According to DD-PBE0 on HSE06 geometries, C on O's site next to Ti on Hf's site in monoclinic HfO2 [P21/c] (charge -1, spin 1/2, on the O site with 4 Hf at a mean 2.20 Å, about C1 symmetry, nucleus: O with 1 Ti at 2.02 Å and 2 Hf at 2.04 to 2.10 Å, 2.73 Å from the atom with the most spin) (remark: this charge is never the stable one) has an isotropic ¹⁷O hyperfine coupling a of -6.62 MHz, an axial ¹⁷O hyperfine coupling b (A∥ = a + 2b) of -2.39 MHz, a quadrupole coupling eQVzz/h of ¹⁷O of -1.39 MHz and a net spin on the atom (in its Voronoi cell) of 0.014 electrons.
At the HSE level, ruthenium replacing zirconium (RuZr) in monoclinic zirconia [No. 14] (charge -1, spin 1/2, about C1 symmetry, nucleus: O with 1 Ru at 1.99 Å and 2 Zr at 2.02 to 2.14 Å, 1.99 Å from the atom with the most spin) shows an isotropic ¹⁷O hyperfine coupling a of -0.14 MHz, an axial ¹⁷O hyperfine coupling b (A∥ = a + 2b) of -6.36 MHz, a quadrupole coupling eQVzz/h of ¹⁷O of -3.35 MHz, a field-gradient asymmetry η of 0.55, a net spin on the atom (in its Voronoi cell) of 0.034 electrons and a net p spin on the atom (in its PAW sphere) of 0.017 electrons.
According to r2SCAN on HSE06 geometries, a fluorine–yttrium defect pair (FO–YZr) in HZO [No. 7] (polar orthorhombic phase, Hf and Zr in alternate (001) planes, charge +1, spin 1/2, on the O site with 1 Hf and 2 Zr at a mean 2.11 Å, about C1 symmetry, nucleus: O with 2 Hf at 2.09 to 2.13 Å and 1 Zr at 2.19 Å, 2.7 Å from the atom with the most spin) (remark: a lower, rearranged state exists; in a test radical the isotropic part was over 25% off the all-electron value) has an isotropic ¹⁷O hyperfine coupling a of -10.5 MHz and an axial ¹⁷O hyperfine coupling b (A∥ = a + 2b) of -10.3 MHz.
According to DD-PBE0 on HSE06 geometries, a nitrogen–vacancy defect pair (NO–VAl) in θ-alumina [No. 12] (charge -3, spin 1/2, on the Al site with 4 O at a mean 1.77 Å and the O site with 3 Al at a mean 1.83 Å, about Cs symmetry, nucleus: O with 4 Al at 1.80 to 2.03 Å, 2.46 Å from the atom with the most spin, mean of 2 alike) has an isotropic ¹⁷O hyperfine coupling a of -17.5 MHz, an axial ¹⁷O hyperfine coupling b (A∥ = a + 2b) of -5.00 MHz, a quadrupole coupling eQVzz/h of ¹⁷O of 1.17 MHz and a net spin on the atom (in its Voronoi cell) of 0.027 electrons.